Crystal; Space group; Case; Method; Net magnetic moment [μB per atom]
Co2Pd; I4/mmm; (110) surface, 5.6 Å film; PBE; 1.38
TiClF; P63/mmc; (11-20) surface, 8.1 Å film; LDA; 0.33
NiCu3(11-20) surface; R-3m, #166; 5.0 Å film; r2SCAN; 0.13
NiAg; Pm-3m; (110) surface, 4.2 Å film; PBE; 0.27
CoCu2; C2/m; (110) surface, 4.7 Å film; r2SCAN; 0.67
Ni2Cl3Br; C2/m, #12; atomically thin sheet, 2 layers; r2SCAN+rVV10; 0.67
Sr3Zr2RuO9; P-3m1, #164; -; r2SCAN; 0.13
CdI2-type FeBr2; P-3m1; sheet, 5 layers; LDA; 1.33